With PBE+D3(BJ), we obtain for SnTiS4 (space group P-3m1, no. 164) (under -1.2% of biaxial strain in the (0001) plane) an a-axis lattice constant of 3.488 angstrom and a c of 11.45 angstrom.

Calculations on ordered MoSe0.5Te1.5 (space group Pm, no. 6) with PBE+D3(BJ) yield an a-axis lattice constant of 6.245 angstrom, a b-axis lattice constant of 3.412 angstrom, a c of 13.09 angstrom, a crystal density of 7.803 g/cm³, a mean nearest-neighbor separation of 2.655 angstrom and a β (conventional cell) of 93.70 deg.